PBEsol on HSE06 geometries gives Re on Ga's site in wurtzite GaN (P63mc) (charge +1, spin 1/2, about Cs symmetry, nucleus: Re with 4 N at 1.93 to 2.04 Å, part of the defect and with the most spin) (remark: transition-metal guests' couplings missed their lab check; the orbital term is left out, and may be large) an anisotropic ¹⁸⁷Re hyperfine constant b (A∥ = a + 2b) of -205 MHz.
r2SCAN on HSE06 geometries predicts that Re on Ga's site in InGaZnO4 (P2/m) (Ga and Zn ordered in rows, charge +1, spin 3/2, about C1 symmetry, nucleus: Re with 5 O at 1.92 to 2.09 Å, part of the defect and with the most spin) (remark: transition-metal guests' couplings missed their lab check; the orbital term is left out, and may be large) has an anisotropic ¹⁸⁷Re hyperfine constant b (A∥ = a + 2b) of -22.7 MHz.